First-principles data

With r2SCAN+rVV10, we obtain for a (2 1 0) slab of Pd6Se in Pnma, #62 a surface energy per unit area of 1.23 J/m².

Calculations on a (1 0 0) slab of Rh6AgIn5 in Cmmm, #65 with r2SCAN yield a surface energy per unit area of 1.47 J/m².

With r2SCAN, we obtain for the (11-21) surface of GdCo3B2 in P6/mmm a surface energy per unit area of 2.27 J/m².

With r2SCAN, we obtain for the (110) surface of La4N3F in Cmmm a surface energy per unit area of 1.04 J/m².

Calculations on a (2 1 1) slab of half-Heusler MgPdSb with r2SCAN yield a surface energy per unit area of 1.00 J/m².

With r2SCAN, we obtain for a (2 0 -1) slab of Ag2InGaTe2Se2 in C2, #5 a surface energy per unit area of 0.30 J/m².

Calculations on a (0 0 1) slab of Y3Pt2Zn3 in Cmcm, #63 with r2SCAN yield a surface energy per unit area of 1.08 J/m².

With r2SCAN, we obtain for the (010) surface of TcZn15Sn16As24N8 in P1 a surface energy per unit area of 0.66 J/m².

Calculations on the (011) surface of Y2NiRh4B4 in Fmmm (no spin) with r2SCAN yield a surface energy per unit area of 1.92 J/m².

Calculations on the (100) surface of AlOF in Pnma with r2SCAN yield a surface energy per unit area of 0.47 J/m².

With r2SCAN, we obtain for the (011) surface of BaLaAgTe3 in Cmcm a surface energy per unit area of 0.37 J/m².

With r2SCAN, we obtain for a (4 0 -1) slab of Nb3Be2B4 in C2/m, #12 a surface energy per unit area of 2.90 J/m².

With r2SCAN, we obtain for a (20-21) slab of Mn2Fe3Ge in P6_3/mmc, #194 a surface energy per unit area of 1.83 J/m².

With r2SCAN+rVV10, we obtain for a (11-20) slab of alpha-Ti a surface energy per unit area of 2.23 J/m². In experiments on Ti (P63/mmc), the mean surface energy is 1.7 J/m².

Calculations on a (0 0 1) slab of K2AgVS4 in Fddd, #70 with r2SCAN yield a surface energy per unit area of 0.15 J/m².

With r2SCAN, we obtain for a (0 1 0) slab of Mg2GaSbN4 in Pmn2_1, #31 a surface energy per unit area of 1.33 J/m².